First-principles data

According to DFT (PBEsol), rock-salt CTa (external pressure of 16 GPa) has a theoretical bandgap of 0.00 eV.
At the GW (G₀W₀@PBE) level, zinc-blende CdSe [No. 216] (external pressure of 2 GPa) shows a theoretical bandgap of 1.38 eV. When CdSe (sphalerite, F-43m) at ambient pressure is measured, the band gap is 1.7 eV (300 K, direct).
According to DFT-LDA, trigonal Mg2N2Sr [No. 164] (+1.6% strain applied along the [11-20] axis) has a theoretical bandgap of 1.79 eV.
According to DFT-LDA, trigonal C2NTaTi2 [No. 164] has a theoretical bandgap of 0.00 eV.
According to DFT-LDA, tetragonal ordered Sc0.5In0.5N [No. 123] (external pressure of 12 GPa) has a theoretical bandgap of 0.46 eV.
According to TASK, cubic NiSiTi [No. 216] (+2.4% uniaxial deformation along [001], cell otherwise fixed) has a theoretical bandgap of 0.93 eV.
At the DFT (PBE) level, tetragonal ordered Sc0.5Al0.5N [No. 115] shows a theoretical bandgap of 2.16 eV.
At the DFT-LDA level, tetragonal ordered Cd0.5Zn0.5Te [No. 115] (lattice fixed to that of HgZnTe2) shows a theoretical bandgap of 0.83 eV.
At the DFT (PBE) level, face-centered cubic Ir (+3.6% strain applied along the [001] axis) shows a theoretical bandgap of 0.00 eV. Experimentally, unstrained Ir (fcc, Fm-3m) has a band gap of 0 eV (a metal, no gap).
According to PBE0@PBE, rhombohedral CNNaO [No. 160] (-0.75% equibiaxial strain in (0001)) has a theoretical bandgap of 6.72 eV.
At the HSE06@PBE level, cubic TeZn [No. 216] (external pressure of 3 GPa) shows a theoretical bandgap of 2.50 eV. Experiment gives TeZn (zinc blende, F-43m) at ambient pressure a band gap of 2.25 eV.
At the GW (G₀W₀@PBE) level, cubic CaCl2 [No. 225] shows a theoretical bandgap of 7.55 eV. When CaCl2 (Pnnm) is measured, the band gap is 10.5 eV (single crystal, XPS and quantum yield).
According to rSCAN, LiRhIn2 [Fm-3m] has a theoretical bandgap of 0.00 eV.
According to revPBE+D3(BJ), zinc-blende SZn [No. 216] has a theoretical bandgap of 2.30 eV. When it is measured, the band gap is 3.6 eV (β, 0 K).
At the MS2 level, hexagonal B2Ti (external pressure of 7.5 GPa) shows a theoretical bandgap of 0.00 eV. Experiment gives B2Ti (P6/mmm) at ambient pressure a band gap of 0 eV (a metal, no gap).
According to DFT (PBE), cubic BeTe [No. 216] (+2.25% equibiaxial strain in (001)) has a theoretical bandgap of 1.66 eV. Measurements on unstrained BeTe (zinc blende, F-43m) find a band gap of 2.8 eV (300 K, indirect, optical reflection).